| Compound | System | Method | Remark | Result |
|---|---|---|---|---|
| interstitial-type O defect near the boundary of non-crystalline HfO2 on non-crystalline SiO2 | amorphous HfO2 layer, 6.0 Å away from interface 1, bonded to 2 oxygen when the charge is +2 and to 3 hafnium when it is -2 | HSE06 | one site in one model; includes a wider rearrangement of the stack; the defect moves or rebonds away from this site; not converged with the cell's size; its depth differs with its charge; this method missed its lab check | effective correlation energy U (charge 0) 0.35 eV; effective correlation energy U (charge -1) -0.58 eV |
| C on Si's site near the interface of Al2O3 on 4H-SiC(0001) | 4.2 Å into the 4H-SiC from interface 1, the Si face, (0001), of 4H-SiC against Al2O3, at a site bonded to 4 C, Fermi level at the VBM of 4H-SiC, against graphite and Si | r2SCAN | one site in one model; not checked against measurements | formation energy (charge 0) 3.85 eV |
| the reaction AlH(CH3)2* → AlH(CH3)* + CH3* on Al-terminated Al3Ti(110) precovered with 17.1 Al per nm² | 1.4 nm² cell | harmonic transition-state theory on r2SCAN+rVV10//rev-vdW-DF2 | the same calculation in rev-vdW-DF2 missed its lab check on clean surfaces' barriers; the barrier may be too high, as the path starts above the reactants' lowest state | log10 of the forward rate constant in s⁻¹ (200 °C) 8.8; log10 of the forward rate constant in s⁻¹ (300 °C) 9.3; log10 of the forward rate constant in s⁻¹ (400 °C) 9.7; log10 of the backward rate constant in s⁻¹ (300 °C, per site at unit coverages) 10.1; log10 of the reaction probability per collision from the gas (300 °C) 0.0 |
| a shorted capacitor of polar (Pca21) Hf0.5Zr0.5O2 (001) between RuAl(110) electrodes | 8 cation planes thick, ordered alloy, CsCl-type RuAl strained to fit the film, abrupt single-domain model, polarization counted from cubic fluorite, with 1/2 H added for each outermost cation at its top interface, polarized toward the top interface | TASK on r2SCAN+rVV10 geometries | not checked against measurements | out-of-plane electric field in the film (negative if it opposes the polarization) 1.5 MV/cm |